Computed values

[DFT-PBEsol] quartz-type germanium oxide, interstitial palladium diffusion, path: the lowest for long-range travel along one line, charge 0 (remark: a rival form or path lies close; not checked against measurements): migration volume ΔVm = ∂Em/∂P = 1.3 Å3, rate of change of the diffusion barrier with equibiaxial tensile strain in the (001) plane = -13 meV/%, lower limit over orientations of the slope of hopping barrier versus tensile strain, uniaxial loading along [100] = -33 meV/%, highest change in migration barrier per unit tensile strain over all orientations, uniaxial stress along [100] = 10 meV/%